Calculated properties

crystal	symmetry	functional	ρ [g/cm³]	mean nearest-neighbour (NN) spacing [Å]	a-axis lattice constant [Å]	lattice parameter c [Å]	average distance d$_{avg}$ from Pb to the 11 nearest atoms [Å]	average distance d$_{avg}$ from Sn to the 11 nearest atoms [Å]
Au9Cd3SnPb2	R3	PBEsol	13.79	2.782	7.976	17.34	3.131	3.094